Simulation summary

At the B3LYP-D4/C-PCM with no outer waters level, aqueous [CeCl(H2O)7]²⁺ (dodecahedral, doublet) shows a Ce–Cl bond length of 2.807 Å, a shortest Ce–O(aqua) bond length of 2.549 Å and a longest Ce–OH2 bond length of 2.598 Å.